Task: estimate the r²SCAN+rVV10 result for NF3 adsorbed on bare bixbyite-structured In2O3(111) (coverage 0.56 per nm², intact) (remark: at best metastable, as a reacted form is lower in r2SCAN+rVV10).
Answer: shortest N_ads–In_surf bond distance 2.75 Å and largest change in F–N bond distance upon adsorption -0.035 Å